Computed values

1. O on Se's site beside a vacancy of Se in the same plane in free-standing monolayer 2H-MoSe2: HSE (remark: such sites, shapes and spins missed their lab check) net spin moment (charge +1) 1 μB, distance from the O atom to its nearest neighbour, Mo (charge +1) 2.00 Å, Bader charge of the O atom (charge +1) -1.10 e, net spin moment (charge 0) 0.0 μB, distance from the O atom to its nearest neighbour, Mo (charge 0) 2.02 Å, Bader charge of the O atom (charge 0) -1.10 e